{"compound": "4H-SiC", "space_group": "P63mc", "system": "Ge migration by the interstitial mechanism, path: the lowest for long-range travel within one plane, charge +2", "method": "r²SCAN", "remark": "a rival form or path lies close; not checked against measurements", "lowest principal value of the elastic dipole difference, saddle point minus orientation-averaged ground state (positive = expansive) [eV]": -3.5, "second-largest eigenvalue of the migration dipole tensor P_sad − ⟨P_gs⟩, ground state averaged over its orientations, positive sign for dilation [eV]": 0.3, "largest eigenvalue of ΔP_ij = P_ij(saddle) − ⟨P_ij(ground state)⟩ averaged over orientations (positive for lattice expansion) [eV]": 10.9}
{"compound": "wurtzite GaN", "space_group": "P63mc", "system": "Ni migration by the interstitial mechanism, path: the lowest for long-range travel within one plane, charge +2", "method": "r²SCAN", "remark": "a rival form or path lies close; the supercell may bias an open shell's anisotropy; not checked against measurements", "lowest principal value of the elastic dipole difference, saddle point minus orientation-averaged ground state (positive = expansive) [eV]": 4.3, "second-largest eigenvalue of the migration dipole tensor P_sad − ⟨P_gs⟩, ground state averaged over its orientations, positive sign for dilation [eV]": 6.4, "largest eigenvalue of ΔP_ij = P_ij(saddle) − ⟨P_ij(ground state)⟩ averaged over orientations (positive for lattice expansion) [eV]": 16.3}
{"compound": "NiSi₂", "space_group": "Fm3̄m, No. 225", "system": "Oᵢ diffusion, path: the lowest for long-range travel", "method": "RPBE", "remark": "not checked against measurements", "lowest principal value of the elastic dipole difference, saddle point minus orientation-averaged ground state (positive = expansive) [eV]": -7.0, "second-largest eigenvalue of the migration dipole tensor P_sad − ⟨P_gs⟩, ground state averaged over its orientations, positive sign for dilation [eV]": -2.3, "largest eigenvalue of ΔP_ij = P_ij(saddle) − ⟨P_ij(ground state)⟩ averaged over orientations (positive for lattice expansion) [eV]": 2.9}
{"compound": "rutile GeO₂", "system": "Naᵢ diffusion, path: the lowest for long-range travel along one line, charge +1", "method": "HSE06", "remark": "not checked against measurements", "lowest principal value of the elastic dipole difference, saddle point minus orientation-averaged ground state (positive = expansive) [eV]": -0.9, "second-largest eigenvalue of the migration dipole tensor P_sad − ⟨P_gs⟩, ground state averaged over its orientations, positive sign for dilation [eV]": 1.7, "largest eigenvalue of ΔP_ij = P_ij(saddle) − ⟨P_ij(ground state)⟩ averaged over orientations (positive for lattice expansion) [eV]": 1.7}
{"compound": "m-HfO₂", "system": "Alᵢ diffusion, path: the lowest for long-range travel within one plane, charge +3", "method": "PBEsol", "remark": "not checked against measurements", "lowest principal value of the elastic dipole difference, saddle point minus orientation-averaged ground state (positive = expansive) [eV]": -12.0, "second-largest eigenvalue of the migration dipole tensor P_sad − ⟨P_gs⟩, ground state averaged over its orientations, positive sign for dilation [eV]": 10.8, "largest eigenvalue of ΔP_ij = P_ij(saddle) − ⟨P_ij(ground state)⟩ averaged over orientations (positive for lattice expansion) [eV]": 17.6}
{"compound": "Mo", "space_group": "Im-3m", "system": "F migration by the interstitial mechanism, path: the lowest for long-range travel", "method": "RPBE", "remark": "the same calculation in PBEsol missed its lab check", "lowest principal value of the elastic dipole difference, saddle point minus orientation-averaged ground state (positive = expansive) [eV]": -5.6, "second-largest eigenvalue of the migration dipole tensor P_sad − ⟨P_gs⟩, ground state averaged over its orientations, positive sign for dilation [eV]": 1.0, "largest eigenvalue of ΔP_ij = P_ij(saddle) − ⟨P_ij(ground state)⟩ averaged over orientations (positive for lattice expansion) [eV]": 5.4}
{"compound": "AlAs", "system": "Liᵢ diffusion, path: the lowest for long-range travel, charge +1", "method": "HSE06", "remark": "not checked against measurements", "lowest principal value of the elastic dipole difference, saddle point minus orientation-averaged ground state (positive = expansive) [eV]": -0.8, "second-largest eigenvalue of the migration dipole tensor P_sad − ⟨P_gs⟩, ground state averaged over its orientations, positive sign for dilation [eV]": 1.9, "largest eigenvalue of ΔP_ij = P_ij(saddle) − ⟨P_ij(ground state)⟩ averaged over orientations (positive for lattice expansion) [eV]": 1.9}
{"compound": "ZnO", "system": "Mgᵢ diffusion, path: the lowest for long-range travel within one plane, charge +2", "method": "r²SCAN", "remark": "a rival form or path lies close; not checked against measurements", "lowest principal value of the elastic dipole difference, saddle point minus orientation-averaged ground state (positive = expansive) [eV]": 0.1, "second-largest eigenvalue of the migration dipole tensor P_sad − ⟨P_gs⟩, ground state averaged over its orientations, positive sign for dilation [eV]": 2.2, "largest eigenvalue of ΔP_ij = P_ij(saddle) − ⟨P_ij(ground state)⟩ averaged over orientations (positive for lattice expansion) [eV]": 3.3}
{"compound": "GaAs", "system": "Oᵢ diffusion, path: the lowest for long-range travel, charge 0", "method": "HSE06", "remark": "the same calculation in r2SCAN missed its lab check", "lowest principal value of the elastic dipole difference, saddle point minus orientation-averaged ground state (positive = expansive) [eV]": -2.9, "second-largest eigenvalue of the migration dipole tensor P_sad − ⟨P_gs⟩, ground state averaged over its orientations, positive sign for dilation [eV]": 0.9, "largest eigenvalue of ΔP_ij = P_ij(saddle) − ⟨P_ij(ground state)⟩ averaged over orientations (positive for lattice expansion) [eV]": 1.9}
{"compound": "β-Si₃N₄", "system": "Snᵢ diffusion, path: the lowest for long-range travel along one line, charge +2", "method": "HSE06", "remark": "not checked against measurements", "lowest principal value of the elastic dipole difference, saddle point minus orientation-averaged ground state (positive = expansive) [eV]": -0.2, "second-largest eigenvalue of the migration dipole tensor P_sad − ⟨P_gs⟩, ground state averaged over its orientations, positive sign for dilation [eV]": 0.6, "largest eigenvalue of ΔP_ij = P_ij(saddle) − ⟨P_ij(ground state)⟩ averaged over orientations (positive for lattice expansion) [eV]": 0.6}
{"compound": "α-quartz SiO₂", "space_group": "P3₂21, No. 154", "system": "Zrᵢ diffusion, path: the lowest for long-range travel along one line, charge +2", "method": "r²SCAN", "remark": "the supercell may bias an open shell's anisotropy; not checked against measurements", "lowest principal value of the elastic dipole difference, saddle point minus orientation-averaged ground state (positive = expansive) [eV]": -2.3, "second-largest eigenvalue of the migration dipole tensor P_sad − ⟨P_gs⟩, ground state averaged over its orientations, positive sign for dilation [eV]": 1.3, "largest eigenvalue of ΔP_ij = P_ij(saddle) − ⟨P_ij(ground state)⟩ averaged over orientations (positive for lattice expansion) [eV]": 5.4}
{"compound": "theta-Al₂O₃", "system": "Geᵢ diffusion, path: the lowest for long-range travel along one line, charge 0", "method": "PBEsol", "remark": "not checked against measurements", "lowest principal value of the elastic dipole difference, saddle point minus orientation-averaged ground state (positive = expansive) [eV]": -7.9, "second-largest eigenvalue of the migration dipole tensor P_sad − ⟨P_gs⟩, ground state averaged over its orientations, positive sign for dilation [eV]": -5.3, "largest eigenvalue of ΔP_ij = P_ij(saddle) − ⟨P_ij(ground state)⟩ averaged over orientations (positive for lattice expansion) [eV]": 6.3}
{"compound": "InGaZnO₄", "space_group": "P2/m, No. 10", "system": "Crᵢ diffusion, with its cations ordered, path: the lowest for long-range travel along one line, charge +3", "method": "r²SCAN", "remark": "depends on the cell's size; a rival form or path lies close; the supercell may bias an open shell's anisotropy; not checked against measurements", "lowest principal value of the elastic dipole difference, saddle point minus orientation-averaged ground state (positive = expansive) [eV]": -10.7, "second-largest eigenvalue of the migration dipole tensor P_sad − ⟨P_gs⟩, ground state averaged over its orientations, positive sign for dilation [eV]": 2.4, "largest eigenvalue of ΔP_ij = P_ij(saddle) − ⟨P_ij(ground state)⟩ averaged over orientations (positive for lattice expansion) [eV]": 8.9}
{"compound": "β-Ga₂O₃", "system": "Liᵢ diffusion, path: the lowest for long-range travel along one line, charge +1", "method": "r²SCAN", "remark": "not checked against measurements", "lowest principal value of the elastic dipole difference, saddle point minus orientation-averaged ground state (positive = expansive) [eV]": -1.4, "second-largest eigenvalue of the migration dipole tensor P_sad − ⟨P_gs⟩, ground state averaged over its orientations, positive sign for dilation [eV]": -0.6, "largest eigenvalue of ΔP_ij = P_ij(saddle) − ⟨P_ij(ground state)⟩ averaged over orientations (positive for lattice expansion) [eV]": 4.3}
{"compound": "AlN", "system": "Kᵢ diffusion, path: the lowest for long-range travel within one plane, charge +1", "method": "HSE06", "remark": "depends on the cell's size; a rival form or path lies close; not checked against measurements", "lowest principal value of the elastic dipole difference, saddle point minus orientation-averaged ground state (positive = expansive) [eV]": -5.4, "second-largest eigenvalue of the migration dipole tensor P_sad − ⟨P_gs⟩, ground state averaged over its orientations, positive sign for dilation [eV]": 11.7, "largest eigenvalue of ΔP_ij = P_ij(saddle) − ⟨P_ij(ground state)⟩ averaged over orientations (positive for lattice expansion) [eV]": 13.3}
{"compound": "cubic diamond (C)", "system": "V_C-mediated B_C diffusion, path: the lowest for long-range travel, charge -2", "method": "r²SCAN", "remark": "the pair may not be bound; this method missed its lab check", "lowest principal value of the elastic dipole difference, saddle point minus orientation-averaged ground state (positive = expansive) [eV]": -26.7, "second-largest eigenvalue of the migration dipole tensor P_sad − ⟨P_gs⟩, ground state averaged over its orientations, positive sign for dilation [eV]": 8.9, "largest eigenvalue of ΔP_ij = P_ij(saddle) − ⟨P_ij(ground state)⟩ averaged over orientations (positive for lattice expansion) [eV]": 15.7}
{"compound": "Si", "system": "Geᵢ diffusion, path: the lowest for long-range travel, charge 0", "method": "PBEsol", "remark": "a rival form or path lies close; the same calculation in r2SCAN missed its lab check", "lowest principal value of the elastic dipole difference, saddle point minus orientation-averaged ground state (positive = expansive) [eV]": -5.2, "second-largest eigenvalue of the migration dipole tensor P_sad − ⟨P_gs⟩, ground state averaged over its orientations, positive sign for dilation [eV]": 0.0, "largest eigenvalue of ΔP_ij = P_ij(saddle) − ⟨P_ij(ground state)⟩ averaged over orientations (positive for lattice expansion) [eV]": 7.6}
{"compound": "hcp Co", "space_group": "P63/mmc", "system": "H migration by the interstitial mechanism, path: the lowest for long-range travel", "method": "RPBE", "remark": "a rival form or path lies close; this method missed its lab check", "lowest principal value of the elastic dipole difference, saddle point minus orientation-averaged ground state (positive = expansive) [eV]": -0.3, "second-largest eigenvalue of the migration dipole tensor P_sad − ⟨P_gs⟩, ground state averaged over its orientations, positive sign for dilation [eV]": 2.0, "largest eigenvalue of ΔP_ij = P_ij(saddle) − ⟨P_ij(ground state)⟩ averaged over orientations (positive for lattice expansion) [eV]": 2.7}
{"compound": "m-ZrO₂", "system": "Ruᵢ diffusion, path: the lowest for long-range travel along one line, charge +4", "method": "HSE06", "remark": "a rival form or path lies close; the supercell may bias an open shell's anisotropy; not checked against measurements", "lowest principal value of the elastic dipole difference, saddle point minus orientation-averaged ground state (positive = expansive) [eV]": 1.4, "second-largest eigenvalue of the migration dipole tensor P_sad − ⟨P_gs⟩, ground state averaged over its orientations, positive sign for dilation [eV]": 12.8, "largest eigenvalue of ΔP_ij = P_ij(saddle) − ⟨P_ij(ground state)⟩ averaged over orientations (positive for lattice expansion) [eV]": 17.3}
{"compound": "fluorite-type CoSi₂", "system": "V_Si-mediated Ge_Si diffusion, path: the lowest for long-range travel", "method": "r²SCAN", "remark": "a rival form or path lies close; not checked against measurements", "lowest principal value of the elastic dipole difference, saddle point minus orientation-averaged ground state (positive = expansive) [eV]": -3.6, "second-largest eigenvalue of the migration dipole tensor P_sad − ⟨P_gs⟩, ground state averaged over its orientations, positive sign for dilation [eV]": -1.6, "largest eigenvalue of ΔP_ij = P_ij(saddle) − ⟨P_ij(ground state)⟩ averaged over orientations (positive for lattice expansion) [eV]": 14.4}
{"compound": "C-type Y₂O₃", "system": "V_Y-mediated Si_Y diffusion, path: the lowest for long-range travel, charge -2", "method": "PBEsol", "remark": "a rival form or path lies close; not checked against measurements", "lowest principal value of the elastic dipole difference, saddle point minus orientation-averaged ground state (positive = expansive) [eV]": -19.7, "second-largest eigenvalue of the migration dipole tensor P_sad − ⟨P_gs⟩, ground state averaged over its orientations, positive sign for dilation [eV]": -1.0, "largest eigenvalue of ΔP_ij = P_ij(saddle) − ⟨P_ij(ground state)⟩ averaged over orientations (positive for lattice expansion) [eV]": 1.0}
{"compound": "cubic TiC", "system": "Fᵢ diffusion, path: the lowest for long-range travel", "method": "PBEsol", "remark": "a rival form or path lies close; not checked against measurements", "lowest principal value of the elastic dipole difference, saddle point minus orientation-averaged ground state (positive = expansive) [eV]": -7.0, "second-largest eigenvalue of the migration dipole tensor P_sad − ⟨P_gs⟩, ground state averaged over its orientations, positive sign for dilation [eV]": 10.1, "largest eigenvalue of ΔP_ij = P_ij(saddle) − ⟨P_ij(ground state)⟩ averaged over orientations (positive for lattice expansion) [eV]": 11.1}
{"compound": "zinc blende SiGe", "space_group": "F4̄3m, No. 216", "system": "Taᵢ diffusion, an ordered alloy, path: the lowest for long-range travel, charge 0", "method": "r²SCAN", "remark": "a change of spin could lower the barrier; not checked against measurements", "lowest principal value of the elastic dipole difference, saddle point minus orientation-averaged ground state (positive = expansive) [eV]": 7.6, "second-largest eigenvalue of the migration dipole tensor P_sad − ⟨P_gs⟩, ground state averaged over its orientations, positive sign for dilation [eV]": 7.6, "largest eigenvalue of ΔP_ij = P_ij(saddle) − ⟨P_ij(ground state)⟩ averaged over orientations (positive for lattice expansion) [eV]": 9.1}
{"compound": "HfZrO₄", "space_group": "Pc, No. 7", "system": "Pᵢ diffusion, an ordered alloy, path: the lowest for long-range travel along one line, charge -1", "method": "PBEsol", "remark": "a rival form or path lies close; not checked against measurements", "lowest principal value of the elastic dipole difference, saddle point minus orientation-averaged ground state (positive = expansive) [eV]": -9.9, "second-largest eigenvalue of the migration dipole tensor P_sad − ⟨P_gs⟩, ground state averaged over its orientations, positive sign for dilation [eV]": 0.8, "largest eigenvalue of ΔP_ij = P_ij(saddle) − ⟨P_ij(ground state)⟩ averaged over orientations (positive for lattice expansion) [eV]": 18.9}
{"compound": "Rh", "system": "V_Rh-mediated Ru_Rh diffusion, path: the lowest for long-range travel", "method": "r²SCAN", "remark": "a rival form or path lies close; the same calculation in PBEsol missed its lab check", "lowest principal value of the elastic dipole difference, saddle point minus orientation-averaged ground state (positive = expansive) [eV]": 1.3, "second-largest eigenvalue of the migration dipole tensor P_sad − ⟨P_gs⟩, ground state averaged over its orientations, positive sign for dilation [eV]": 3.7, "largest eigenvalue of ΔP_ij = P_ij(saddle) − ⟨P_ij(ground state)⟩ averaged over orientations (positive for lattice expansion) [eV]": 14.9}
{"compound": "W", "system": "V_W-mediated Ti_W diffusion, path: the lowest for long-range travel", "method": "RPBE", "remark": "a rival form or path lies close; the same calculation in PBEsol missed its lab check", "lowest principal value of the elastic dipole difference, saddle point minus orientation-averaged ground state (positive = expansive) [eV]": -3.8, "second-largest eigenvalue of the migration dipole tensor P_sad − ⟨P_gs⟩, ground state averaged over its orientations, positive sign for dilation [eV]": 4.9, "largest eigenvalue of ΔP_ij = P_ij(saddle) − ⟨P_ij(ground state)⟩ averaged over orientations (positive for lattice expansion) [eV]": 5.4}
{"compound": "Ir", "system": "V_Ir-mediated Zn_Ir diffusion, path: the lowest for long-range travel", "method": "r²SCAN", "remark": "the same calculation in PBEsol missed its lab check", "lowest principal value of the elastic dipole difference, saddle point minus orientation-averaged ground state (positive = expansive) [eV]": -2.9, "second-largest eigenvalue of the migration dipole tensor P_sad − ⟨P_gs⟩, ground state averaged over its orientations, positive sign for dilation [eV]": 3.7, "largest eigenvalue of ΔP_ij = P_ij(saddle) − ⟨P_ij(ground state)⟩ averaged over orientations (positive for lattice expansion) [eV]": 15.3}